First-principles data

r2SCAN with HSE06 band edges gives an interstitial H atom (H_i) in BaCaO2 (space group Pnma) (optimal growth conditions for forming the defect) (remark: further charges may be stable) a formation energy with Fermi level in mid gap of 0.79 eV.
r²SCAN gives La5Ir2Ag (space group I4/mcm) a field gradient Vzz (Ir) of -6.52 ×10²¹ V/m², a field gradient's asymmetry (Ir) of 0.98, a quadrupole coupling size (Ir) of 129 MHz and a highest NQR line (Ir) of 74.0 MHz.
r²SCAN gives Sr6PdCu (space group R-3) a quadrupole coupling size (Pd) of 21.5 MHz, a highest NQR line (Pd) of 6.46 MHz, a field gradient Vzz (Cu) of 0.73 ×10²¹ V/m², a field gradient's asymmetry (Cu) of 0.00, a quadrupole coupling size (Cu) of 3.86 MHz and a highest NQR line (Cu) of 1.93 MHz.
r2SCAN+rVV10 gives Sr2AuBi2 (space group C2/m) a field gradient Vzz (Au) of 25.2 ×10²¹ V/m², a field gradient's asymmetry (Au) of 0.28, a quadrupole coupling size (Au) of 333 MHz and a highest NQR line (Au) of 169 MHz.
r²SCAN gives CaAuGe (space group Imm2) a field gradient Vzz (Au) of 40.3 ×10²¹ V/m², a field gradient's asymmetry (Au) of 0.12, a quadrupole coupling size (Au) of 533 MHz and a highest NQR line (Au) of 267 MHz.
r2SCAN+U+rVV10 predicts that NiS2O6F2 (space group P-3) (at 300 K) has a lattice thermal conductivity (a) of 4.2 W/(m K), a lattice thermal conductivity (b) of 4.2 W/(m K) and a lattice thermal conductivity (c) of 1.1 W/(m K).
r²SCAN gives Ca5AuIn4 (space group P4/mmm) a field gradient Vzz (Au) of -3.71 ×10²¹ V/m², a field gradient's asymmetry (Au) of 0.00, a quadrupole coupling size (Au) of 49.1 MHz and a highest NQR line (Au) of 24.5 MHz.
r²SCAN predicts that the Ti/InAlAs2(110) interface has an interface energy of -0.94 J/m².
HSE06 with spin–orbit coupling gives the In0.6875Ga0.3125As/Al0.3125Ga0.6875P0.375Sb0.625 heterojunction grown on InP(001) (remark: the electron barrier from the first layer into the second and hole barrier from the first layer into the second missed their lab checks) an electron barrier from the first layer into the second of 1.072 eV.
r²SCAN gives the Yb3Si5/ZnTe(001) interface an interface energy of 0.49 J/m².
r²SCAN predicts that SrHg2F8 (space group I422) has a rms displacement along one axis at 0 K (Sr) of 0.044 Å, a rms displacement along one axis at 0 K (Hg) of 0.038 Å and a rms displacement along one axis at 0 K (F) of 0.074 Å.
r2SCAN with spin–orbit coupling gives Cd3MnS4 (space group P-43m) an orbital moments (spins along a, Mn) of 0.004 μB and an orbital moments (spins along b, Mn) of 0.004 μB.
r2SCAN with spin–orbit coupling predicts that YHf2Co9 (space group R-3m) has a magnetic anisotropy constant of 1.13 MJ/m³, a magnetic anisotropy energy of 0.13 meV per magnetic atom, a magnetic anisotropy field of 3.4 T, a magnetic hardness parameter of 1.44 and a bound on the energy product of 136 kJ/m³.
r2SCAN+rVV10 with HSE06 band edges predicts that 4H SiC(11-20) on I-43d Bi4Ge3O12(100) (remark: this method missed its lab check) has a conduction offset (film less substrate) of -0.29 eV.
r2SCAN with spin–orbit coupling gives V3WFe2 (space group P4/mmm) an orbital moments (spins along c, W) of -0.013 μB, an orbital moments (spins along a, W) of -0.020 μB and an orbital moments (spins along a, Fe) of 0.055 μB.
HSE06 with spin–orbit coupling predicts that n-type carriers in BaAl2Se4 (space group Cccm) has a Seebeck coefficient at 600 K (doping 1e+21 per cm³) of -76 μV/K.
r2SCAN with spin–orbit coupling gives La2FeRu2 (space group Immm) an orbital moments (spins along c, La) of -0.005 μB, an orbital moments (spins along c, Fe) of 0.055 μB and an orbital moments (spins along b, Fe) of 0.057 μB.
r2SCAN+rVV10 predicts that Cs4AgAuI2 (space group P2/m) has a field gradient Vzz (Au) of 0.50 ×10²¹ V/m², a field gradient's asymmetry (Au) of 0.95, a quadrupole coupling size (Au) of 6.57 MHz and a highest NQR line (Au) of 3.75 MHz.
r2SCAN with HSE06 band edges predicts that Ho on Y's site in orthorhombic Y2TiO5 (space group Pnma) (site 4c at 0.12 0.25 0.22, in the growth that favours it most) has a formation energy with Fermi level at valence band top (charge 0) of 0.00 eV.
r²SCAN predicts that amorphous Ge36As28Te26S10 (remark: a learned potential made the glass) has a static dielectric constant of 19.170.
HSE06 with spin–orbit coupling predicts that holes in Na2S2O8 (space group P-1) (remark: The holes are so heavy that they may hop rather than move in bands, which the calculation assumes) has a Seebeck coefficient at 600 K (doping 1e+18 per cm³) of 837 μV/K, a Seebeck coefficient at 600 K (doping 1e+19 per cm³) of 639 μV/K, a Seebeck coefficient at 600 K (doping 1e+20 per cm³) of 440 μV/K and a Seebeck coefficient at 600 K (doping 1e+21 per cm³) of 241 μV/K.
r²SCAN predicts that amorphous Zr52B27Ti21 (remark: a learned potential made the glass; the density missed its lab check) has a mean coordination by solid-angle shells of 11.547 and a mean bond length by solid-angle shells of 2.882 Å.
HSE06 with spin–orbit coupling gives Bi3SeS3 (space group P21/m) a undoped Seebeck coefficient (best conducting, 300 K) of 0 μV/K and a undoped Seebeck coefficient (second, 600 K) of -5 μV/K.
r2SCAN+rVV10 predicts that recoil-free γ-ray resonance absorption by gold-197 in Ba2IrAuN (space group P4/mmm) has a quadrupole splitting (Au) of -0.44 mm/s, a field gradient Vzz (Au) of -4.11 ×10²¹ V/m² and a field gradient's asymmetry (Au) of 0.00.